DFT results

an O vacancy near the interface of amorphous Al2O3 on monolayer WSe2, 2.5 Å into the amorphous Al2O3 from interface 2, at a site bonded to 3 Al by TASK (remark: one site in one model; not converged with the cell's size; a lower structure may be missing; the same calculation in HSE06 missed its lab check) -> E$_{t}$ − E$_{V}$ (+2/0, ML WSe$_{2}$) 0.40 eV
amorphous gallium-zinc oxide (1:1 Ga:Zn), Ga atom (bonded to 5 O at 1.83 to 2.22 Å), defect-free, quenched sample 7 by r²SCAN (remark: such values missed their lab check; a learned potential made the glass) -> ⁷¹Ga quadrupolar coupling constant C_Q 22.9 MHz, quadrupole asymmetry parameter η 0.31
Ni$_{2}$Si (space group Pnma), vacancy-assisted Os migration, on Ni's site, paired with a vacancy of Ni, axes b < a < c by r²SCAN (remark: not checked against measurements) -> solute–vacancy binding energy (positive = attractive) 0.18 eV
bare Nb(110), ordered monolayer of the carboxylic acid C11H5F17O2 (R-COOH → RCOO* + ½ H2, R = 1H,1H,2H,2H-perfluorodecyl), 3.26 molecules per nm², 1 per cell by rev-vdW-DF2 (remark: this kind of calculation missed its lab check; such tilts were far too large; a carboxylate has bent over, and binds through its carbon too) -> chain tilt angle from the surface normal 37 deg
α-cristobalite SiO$_{2}$(101) surface with 4.9 single silanol groups per nm², band of the Al-O stretch of O bonded to Al and Hf (mixed with the Hf-O stretch of OH bonded to Hf; one mode per cell) at the reacting site after the step Hf-O-H* + AlMe3 → Hf-O-AlMe2* + CH4 (earlier: HfCl4 binds at O-H and loses Cl as HCl, then H2O replaces the grafted group's Cl with OH, releasing HCl (three times)), 1.6 nm² cell by r2SCAN+rVV10 (remark: such values missed their lab check in r2SCAN+rVV10; the product may have lower forms; less sure, as it couples to atoms that were held) -> harmonic frequency 648 cm-1
unmodified AlN (10$\bar{1}$0) surface, ordered monolayer of the sulfonic acid C10H5F17O3S (R-SO3H → RSO3* + H*, R = 1H,1H,2H,2H-perfluorodecyl, H* on a surface anion), 3.24 molecules per nm², 1 per cell by rev-vdW-DF2 (remark: this kind of calculation missed its lab check) -> monolayer thickness (top atom of the uncoated surface to top atom of the molecules, excluding H) 14.2 Å
Te-doped GaP (F-43m, 7.7×10²⁰ cm⁻³, 3.12% of P sites substituted), periodic array of neutral dopants, at the undoped r2SCAN lattice, no spin-orbit coupling by HSE06 on r2SCAN geometries (remark: not checked against measurements) -> energy of the L valley above the CBM (undoped) 0.240 eV, change in L-valley energy upon doping, measured from the conduction band edge 0.061 eV, conduction valley offset ΔE$_{Γ}$ from the band edge (undoped host) 0.508 eV, conduction valley shift (E$_{Γ}$ − E$_{c}$)_doped − (E$_{Γ}$ − E$_{c}$)_undoped 0.076 eV
bare C54-TiSi2(001), C atom (bonded to 3 H and C, and to Ti of the surface; one of 2 alike) of intact adsorbed Ti(OiPr)4, coverage 0.64 per nm² by RPBE ΔSCF on r2SCAN+rVV10 geometries (remark: not checked against measurements; the thin slab distorts; the surface is metastable, as it has a lower form) -> core-level C 1s binding-energy shift (relative to C bonded to 3 H and C in gaseous Ti(OiPr)4, after adding the adsorbate-free surface's work function) -1.40 eV
otherwise clean germanium (001)-(2×1) surface, reaction CH2* → CH* + H* (decomposition of an adsorbed fragment; the group's H moves to a surface Ge atom that is two bonds from its site) bridging the two atoms of one dimer (Ge and Ge), 2.56 nm² cell by transition-state theory on HSE06-D3(BJ)//r2SCAN+rVV10 (remark: r2SCAN+rVV10 missed its lab check on barriers; other bonds change too; the surface rearranged as it relaxed) -> log10 k$_{IS}$→TS (k in s⁻¹, IS = start of the path) at 300 °C -9.6, log10 k$_{IS}$→TS (k in s⁻¹, IS = start of the path) at 400 °C -6.2, log10 k$_{IS}$→TS (k in s⁻¹, IS = start of the path) at 500 °C -3.7
ordered In$_{0.25}$Al$_{0.75}$As (space group P$\bar{4}$3m), Y incorporated on the Al sublattice, an ordered alloy by r2SCAN with HSE06 band edges -> single stable charge state of the dopant 0.00 e
hexagonal La2O3 (space group P-3m1), vacancy of O next to a vacancy of O, charge +1, spin 1/2, on the O site with 6 La at a mean 2.73 Å and the O site with 4 La at a mean 2.39 Å, about Cs symmetry, nucleus: La with 6 O at 2.33 to 2.74 Å, 6.94 Å from the atom with the most spin by PBEsol on HSE06 geometries (remark: hardly checked against measurements for such a metal; the orbital term is left out, and may be large; the isotropic part lacks core polarization) -> ¹³⁹La Fermi contact hyperfine coupling 40.4 MHz, b(¹³⁹La) (A∥ = a$_{iso}$ + 2b) 11.3 MHz
MoCp2Cl2 adsorbed on Mo(110) precovered with 1.7 (Cp) per nm², 1.75 nm² cell by optB88-vdW//rev-vdW-DF2 (remark: the same calculation in rev-vdW-DF2 missed its lab check on clean surfaces; an adsorbed state may be short-lived) -> adsorption energy ΔE$_{ads}$ (exothermic negative) -2.51 eV